DFT results

compound  system  functional  remark  result
N on O's site with added H near the interface of amorphous Al2O3 on amorphous InGaZn4O7  2.2 Å into the amorphous InGaZn4O7 from interface 1  HISS  one site in one model; a metastable level in HSE06; the passivant doesn't stay bonded at the defect; includes a wider rearrangement of the stack; an unsure charge correction; its depth differs with its charge; the same calculation in HSE06 missed its lab check  ε(+5/+4) − E_VBM, a-InGaZn₄O₇ 2.40 eV
interstitial N atom in the vicinity of the a-HfO₂/a-InGaZn₄O₇ interface  0.6 Å into the amorphous HfO2 from interface 2, bonded to 3 O at charge +5, bonded to 1 Hf + 1 In + 1 O + 1 Zn at charge -1  HISS  one site in one model; a metastable level in HSE06; includes a wider rearrangement of the stack; the same calculation in HSE06 missed its lab check  ε(+1/0) − E_VBM, a-InGaZn₄O₇ 2.87 eV